crystal & system & method & remark & result \\
\hline
H substituting for one Si atom 5.4 Å below the Si-terminated (021) surface of TiSi$_{2}$ in the C49 structure & axes a < c < b, H sits at the side of the vacancy, whose formation is included & rev-vdW-DF2 & this method missed its lab check on pure metals; the real surface would probably be partly covered by its own adatoms & substitution energy (H taken from gaseous ½ H2, Si returned to solid Si) 1.47 eV \\
Sn in place of one Si atom 4.5 Å below the Si-terminated hexagonal MoSi2(10-11) surface & - & r2SCAN+rVV10 on rescaled rev-vdW-DF2 geometries & the same calculation in rev-vdW-DF2 missed its lab check on pure metals & substitution energy (Sn taken from solid α-Sn, Si returned to solid Si) 2.11 eV \\
Si-terminated CoSi$_{2}$(111) surface with one Si atom at 1.5 Å depth replaced by Pd & Pd shifts off the site during geometry optimization & BEEF-vdW on rescaled rev-vdW-DF2 geometries & the same calculation in rev-vdW-DF2 missed its lab check on pure metals; the thin clean slab is slightly more stable with its upper planes slid & substitution energy (Pd taken from solid Pd, Si returned to solid Si) 0.45 eV; segregation energy (from the like site 6.1 Å deep, negative if this site is favored) -0.42 eV \\
S at one N site 2.4 Å deep in the N-terminated ε-TaN(10$\bar{1}$1) slab & - & rev-vdW-DF2 & this method missed its lab check on pure metals & substitution energy (S taken from gaseous H2S minus H2, N returned to gaseous NH3 minus 3/2 H2) 2.60 eV; segregation energy (from the like site 4.8 Å deep, negative if this site is favored) -0.18 eV \\